Calculated properties

Within ωB97M-V/SMD//B3LYP-D4, the aqueous oxidation of the Si-H bond of SiH(GeH3)2-H (a cluster model of SiGe) by H2O2 with HCl (3 further explicit waters, etchant at 1 mol/L, its parts already together, one-step oxidation) (remark: this method missed its lab check; probably too high, as this functional overestimates saddles with a long O-O bond) is found to have a Gibbs energy of the transition state relative to the separated reactants (Si-O forms, H-O forms, Si-H breaks, O-O breaks and H transfer, 25 °C) of 141.9 kJ/mol. Vacancy-mediated Sc diffusion in Ta2C [#164] (on Ta's site, paired with a vacancy of Ta) was studied in RPBE on r²SCAN geometries (remark: the same calculation in r2SCAN missed its lab check), where its activation energy of diffusion at a fixed vacancy concentration equals 3.03 eV. Within r2SCAN meta-GGA, interstitial O near the interface of Al2O3 on cation-terminated In0.5Ga0.5As(001) (0.7 Å into the In0.5Ga0.5As from interface 2, the lower cation-terminated (001) face of In0.5Ga0.5As against Al2O3, bonded to 1 Al + 1 Ga + 1 In at charge 0, bonded to 1 Al + 1 Ga at charge -2, Fermi level at the VBM of In0.5Ga0.5As, against O2 molecules) (remark: one site in one model; the defect moves or rebonds away from this site; not checked against measurements) is found to have a formation energy (charge 0) of -1.40 eV and a formation energy (charge -1) of -0.44 eV. Within LAK ΔSCF on r²SCAN geometries, a hydroxyl's O at an O vacancy holding two H (charge +2) in a-In-Zn-O (cation ratio In:Zn = 5:1) (remark: a learned potential made the glass; without the cell's charged background, about 0.2 eV higher per unit of positive charge; some sites include a lasting rearrangement of the glass) is found to have a core-level O 1s binding-energy shift (relative to its element's mean in the defect-free film, mean over 7 sites) of 1.71 eV, a core-level O 1s binding-energy shift (relative to its element's mean in the defect-free film, lowest of 7 sites) of 1.35 eV and a core-level O 1s binding-energy shift (relative to its element's mean in the defect-free film, highest of 7 sites) of 2.02 eV. the aqueous cleavage of the Zr-O bond of Zr(OSiH3)2(OH)-OSiH3 (a cluster model of a silicate of Zr) by F⁻ (3 further explicit waters, etchant at 1 mol/L, a path on which the metal first binds the new group) was studied in LC-ωPBE-D3(BJ)/SMD//B3LYP-D4 (remark: this method missed its lab check; the metal has fewer neighbors than in many solids, so may react far more easily than its film; the metal may hold too few waters; ωB97M-V's barriers on metals are below measured ones; forms with a further bridge, which can be much lower, were left out), where its Gibbs energy barrier at 25 °C (largest rise from the reactants or any minimum reached first) equals 52.0 kJ/mol and its log10 of the Eyring rate per bond in s⁻¹ (25 °C, 1 mol/L of etchant) equals 3.7. A Zn atom (bonded to 4 O at 1.94 to 2.02 Å) in a-In-Zn-O (cation ratio In:Zn = 1:1) (defect-free, quenched sample 6) was studied in LAK on r²SCAN geometries (remark: such values missed their lab check; a learned potential made the glass), where its quadrupole coupling C_Q of ⁶⁷Zn equals 19.5 MHz. Within harmonic transition-state theory on r²SCAN+rVV10//rev-vdW-DF2, the reaction AlH(CH3)2* → Al(CH3)2* + H* on Al-terminated θ-CuAl2(001) precovered with 2.2 dmap per nm² (1.83 nm² cell, dmap: 1-dimethylamino-2-propoxide) (remark: the same calculation in rev-vdW-DF2 missed its lab check on clean surfaces' barriers; the surface itself rearranges) is found to have a log10 of the backward rate constant in s⁻¹ (300 °C, per site at unit coverages) of 10.1 and a log10 of the reaction probability per collision from the gas (300 °C, if the layer doesn't block it) of 0.0. Ta migration by the interstitial mechanism in MoC [P-6m2] was studied in PBEsol on r²SCAN geometries (remark: not checked against measurements), where its energy of the true interstitial above the lowest form, where it takes a host atom's site equals 1.15 eV. Within HSE06 on r²SCAN geometries, an O atom (bonded to 2 Ga and 1 Zn; 3.03 Å from the defect) at interstitial H (charge -1; as H on metal; nearest metals Ga at 1.6 Å, Zn at 1.8 Å, Zn at 3.0 Å, Ga at 3.4 Å and Ga at 3.4 Å) in a-Ga-Zn-O (cation ratio Ga:Zn = 2:1) (remark: such values missed their lab check; a learned potential made the glass; usually not the lowest form at this charge) is found to have a quadrupole coupling C_Q of ¹⁷O of 3.49 MHz. Within r²SCAN+rVV10, the etch step *PdCl + *Cl → PdCl2(g) (the Pd is an adatom, and takes Cl from the terrace) on Pd(111) with 3.8×10¹⁴ Cl/cm² on its terrace (1.05 nm² cell) (remark: not checked against measurements; r2SCAN+rVV10's magnetism here may be an artefact) is found to have a reaction energy (to the adsorbed products, before desorption) of -0.46 eV and a reaction energy (to the adsorbed product in its lowest form found) of -0.68 eV. Ti on Hf's site next to Y on Zr's site in HfZrO4 [Pc] (polar orthorhombic phase, Hf and Zr in alternate (001) planes, charge 0, spin 1/2, about C1 symmetry, nucleus: Ti with 7 O at 1.93 to 2.29 Å, part of the defect, 2.03 Å from the atom with the most spin) was studied in HSE06 hybrid DFT (remark: transition-metal guests' couplings missed their lab check; a lower, rearranged state exists; much of the isotropic part may be the PAW potential's error; the orbital term is left out, and may be large), where its isotropic ⁴⁷Ti hyperfine coupling a equals 3.97 MHz. Within rev-vdW-DF2, an ordered monolayer of the phosphonic acid C2H7O3P (R-PO(OH)2 → RPO3H* + H*, R = ethyl, H* on a surface anion) on bare rutile TiO2(110) (2.61 molecules per nm², 1 per cell) (remark: sensitive to the slab's thickness) is found to have a mean number of bonds to the surface of 2 per molecule and a mean bond length from the molecule's O to the surface's Ti of 2.04 Å. A B–N defect pair (BC–NC) in diamond (C) (charge -1, spin 1/2, about Cs symmetry, nucleus: C with 4 C at 1.48 to 1.55 Å, 1.48 Å from the atom with the most spin) was studied in DD-PBE0 on HSE06 geometries, where its isotropic ¹³C hyperfine coupling a equals -18.7 MHz, its axial ¹³C hyperfine coupling b (A∥ = a + 2b) equals 0.90 MHz and its net spin on the atom (in its Voronoi cell) equals -0.001 electrons. Within GGA-PBEsol, Ti on the Mo site at the coincidence interface between tetragonal MoSi2(110) and N-terminated TiN(111) (one solute atom per 0.71 nm², matched at 4:9 surface cells, rotated by 0.1°, TiN strained by 0.9% and 0.6%) (remark: not checked against measurements; an idealized interface, with no sites tried inside the TiN; the solute relaxes over 1 Å off that site) is found to have a segregation energy from a substitutional site in bulk MoSi2 (negative if bound) (most stable site) of -2.31 eV. ZnO (space group P6_3mc) doped with 5.9×10²⁰ cm⁻³ of As replacing 1.39% of the Zn atoms (periodic array of neutral dopants, at the undoped r2SCAN lattice, site symmetry m, no spin-orbit coupling) was studied in LAK on r²SCAN geometries (remark: not checked against measurements), where its calculated band gap of the undoped host equals 1.463 eV. Within transition-state theory on RPBE, a single zinc adatom at an A-type step, with its square microfacet, on Co(0001) (remark: the same calculation in r2SCAN+rVV10 missed its lab check on barriers) is found to have a rate per path of hopping along the step's foot (25 °C) of 1.1e+09 s⁻¹, a rate per path of hopping along the step's foot (100 °C) of 5.3e+09 s⁻¹, a rate per path of hopping along the step's foot (250 °C) of 3.2e+10 s⁻¹ and a rate per path of hopping along the step's foot (400 °C) of 8.8e+10 s⁻¹. Within DD-PBE0 on HSE06 geometries, As on O's site in bixbyite In2O3 [Ia-3] (charge +2, spin 1/2, about C1 symmetry, nucleus: O with 4 In at 2.12 to 2.25 Å, 2.95 Å from the atom with the most spin) (remark: this charge is never the stable one) is found to have an isotropic ¹⁷O hyperfine coupling a of -17.3 MHz, an axial ¹⁷O hyperfine coupling b (A∥ = a + 2b) of -9.10 MHz, a quadrupole coupling eQVzz/h of ¹⁷O of 2.03 MHz and a net spin on the atom (in its Voronoi cell) of 0.056 electrons. Mg2 supported on trimethylsilylated α-cristobalite SiO2(101) with OSiMe3 and OH surface densities of 2.4 and 2.4 nm⁻², respectively (lowest form found, unreacted with the surface) was studied in rev-vdW-DF2 (remark: the same calculation in r2SCAN+rVV10 missed its lab check; an atom lies within the surface; includes the cost of raising sunken adatoms to the surface), where its binding energy per atom against isolated adatoms (positive if bound) equals 0.03 eV and its energy to detach one atom as an isolated adatom equals 0.05 eV. An O atom (bonded to 2 In and 2 Zn; 3.01 Å from the defect) at an O vacancy holding one H (charge +1; as H on metal; the missing O was bonded to 3 In and 1 Ga; nearest metals Ga at 1.9 Å, In at 2.2 Å, In at 2.3 Å, In at 2.7 Å and Zn at 3.0 Å) in amorphous phase of In-Ga-Zn-O with 3:1:2 cation stoichiometry was studied in r2SCAN meta-GGA (remark: not checked against measurements; a learned potential made the glass; without the cell's charged background, about 0.2 eV higher per unit of positive charge; with the core hole its sign may differ), where its initial-state O 1s binding-energy shift (relative to its element's mean in the defect-free film) equals -0.44 eV and its initial-state O 1s binding-energy shift (relative to the same atom without the defect) equals 0.04 eV. Within r2SCAN meta-GGA, a free-standing (010) slab, 4.28 nm thick, of TiSi2 [#63] (31 atomic layers, both faces Si-terminated and cut 1.99 Å above the next Ti layer) (remark: not checked against measurements) is found to have an excess energy over the bulk crystal (0 K, surplus atoms referred to diamond Si) of 0.079 eV/atom and an excess energy per nominal surface area (0 K, surplus atoms referred to diamond Si) of 1.92 J/m². Si3N4/Si(001) interface with a nearby nitrogen vacancy (0.5 Å into the Si from interface 2, at a site bonded to 3 Si) was studied in HSE06 hybrid DFT (remark: one site in one model; the carrier is trapped on other atoms nearby; its rebonding leaves an atom further out short of a bond; not converged with the cell's size; this method missed its lab check), where its transition level above valence band of Si (0/-1) equals 0.43 eV, its transition level below conduction band of Si (0/-1) equals 0.70 eV, its transition level above valence band of amorphous Si3N4 (0/-1) equals 1.86 eV and its transition level below conduction band of amorphous Si3N4 (0/-1) equals 2.58 eV. Within optB88-vdW on rev-vdW-DF2 geometries, an ordered monolayer of the amine C4H11N (R-NH2 → RNH2*, R = butyl) on bare (110)-oriented copper surface (5.58 molecules per nm², 1 per cell) (remark: not checked against measurements; a thicker slab binds a little more weakly) is found to have a reaction energy per molecule (from the uncoated surface and the gas, negative if favourable) of -1.14 eV. Within HSE06 ΔSCF on r²SCAN+rVV10 geometries, an S atom (bonded to 4 F) of intact adsorbed SF4 on a-HfO2 functionalized with OH at 6.7 groups/nm² (coverage 0.84 per nm²) (remark: not checked against measurements; one small patch, and a learned potential made the glass; less sure, as electrons probably drifted into a level that the hole pulls down) is found to have a core-level S 2p3/2 binding-energy shift (relative to S bonded to 4 F in gaseous SF4) of -2.14 eV. Within rev-vdW-DF2, CH3OH* → CH3O* + H* on Mo(321) already carrying 2.7 × 10¹⁴ CH2CHCH2/cm² (1.11 nm² cell) (remark: this method missed its lab check on clean surfaces' barriers) is found to have an activation barrier from the adsorbed reactant of 0.18 eV and an energy of the transition state less that on the clean surface, both relative to the gas of 0.18 eV. gaseous Si(SiCl3) (name: (trichlorosilyl)silicon) was studied in binary-encounter-Bethe (BEB) theory on G0W0 levels//ωB97X-D3(BJ) (remark: not checked against measurements), where its electron-impact ionization rate coefficient (Maxwellian electrons, kT = 2 eV) equals 7.6e-16 m³/s, its electron-impact ionization rate coefficient (Maxwellian electrons, kT = 3 eV) equals 5.2e-15 m³/s, its electron-impact ionization rate coefficient (Maxwellian electrons, kT = 5 eV) equals 2.9e-14 m³/s and its electron-impact ionization rate coefficient (Maxwellian electrons, kT = 10 eV) equals 1.4e-13 m³/s. an excess hydrogen atom in a-Cu60Zr40 (in one cell, at the highest saddle of the easiest endless path, with nearby atoms Cu 1.67, Zr 2.07, Zr 2.14, Zr 2.33 Å away, without zero-point energy) was studied in PBEsol on rescaled r²SCAN geometries (remark: the same calculation in r2SCAN missed its lab check on diffusion barriers; for H in metallic glasses such barriers are mostly above the measured ones; a learned potential made the glass), where its activation energy of permeation (per atom, from H2 gas) equals -0.23 eV and its activation energy of diffusion equals 0.75 eV. the aqueous cleavage of the Si-Ge bond of SiH3-GeH3 (a cluster model of SiGe) by F⁻ with NH4⁺ (3 further explicit waters, etchant at 1 mol/L, its parts already together, associative path) was studied in DLPNO-CCSD(T)/CBS//B3LYP-D4 plus ωB97M-V/SMD solvation (remark: this method missed its lab check; the change with temperature is unreliable; ωB97M-V's barriers for Ge and SiGe are far above those from measured etch rates), where its log10 of the Eyring rate per bond in s⁻¹ (80 °C, 1 mol/L of preassociated etchant) equals -0.9. an extra Ni atom in organosilicate glass (SiCOH) with one methyl group to three Si (charge -1, mean over cells' lowest sites) was studied in r2SCAN meta-GGA (remark: this method missed its lab check; the glass is a bond-switching model), where its distance from Ni to its nearest atom equals 1.88 Å. An Y–Y defect pair (YLa–YLa) in hexagonal La2O3 [#164] (in its lowest form at each charge) was studied in r2SCAN meta-GGA (remark: the supercell may bias an open shell's anisotropy; not checked against measurements), where its slope of the formation energy with tensile biaxial strain in the (001) plane (charge +1, Fermi level at the valence band top) equals 131 meV/%, its slope of the formation energy with tensile strain under uniaxial stress along [100] (charge +1, Fermi level at the valence band top, minimum over orientations) equals 16 meV/% and its slope of the formation energy with tensile strain under uniaxial stress along [100] (charge +1, Fermi level at the valence band top, maximum over orientations) equals 30 meV/%. An O atom (bonded to 3 In and 1 Ga; 2.38 Å from the defect) at interstitial H (charge -1; as H on metal; nearest metals In at 1.9 Å, In at 2.0 Å, In at 2.3 Å, Ga at 3.2 Å and In at 3.3 Å) in a-In-Ga-O (cation ratio In:Ga = 2:1) was studied in r2SCAN meta-GGA (remark: such values missed their lab check; a learned potential made the glass; usually not the lowest form at this charge), where its quadrupole coupling C_Q of ¹⁷O equals 2.74 MHz and its field-gradient asymmetry η equals 0.72. Si3Ge (P-4m2) with Cd on 2.08% of the Si sites (7.5×10²⁰ cm⁻³) (ordered alloy, periodic array of neutral dopants, site beside 2 Si and 2 Ge, at the undoped r2SCAN lattice, site symmetry mm2, no spin-orbit coupling) was studied in TASK on r²SCAN geometries (remark: not checked against measurements; another form is close in energy, and other methods may prefer it; its carriers are neither clearly free nor bound; the valence band edge is ill-defined), where its shift on doping of the fourth-lowest level into which the valence band edge splits equals 0.383 eV and its spectral weight of the fourth-lowest level into which the valence band edge splits equals 35 %. Within r²SCAN with half a core hole, an O atom (neighbours Zn at 1.91 Å (which has 4 O), Zn at 1.97 Å (4 O), In at 2.02 Å (6 O)) in a-InGaZnO4 obtained at a quenching rate of 3 K ps⁻¹ (defect-free, quenched sample 2, rearranged to a lower form, 1 eV broadening, energy scale calibrated to ZnO's measured peak) (remark: such values missed their lab check; a learned potential made the glass) is found to have an onset of the O K-edge absorption (where the cross-section reaches 0.25 Mb) of 531.57 eV, a centroid of the O K-edge absorption (over 528 to 548 eV) of 538.73 eV, a peak energy of the O K-edge absorption (1st of 5 peaks) of 534.1 eV, a peak energy of the O K-edge absorption (2nd of 5 peaks) of 536.8 eV, a peak energy of the O K-edge absorption (3rd of 5 peaks) of 538.4 eV and a peak energy of the O K-edge absorption (4th of 5 peaks) of 542.5 eV.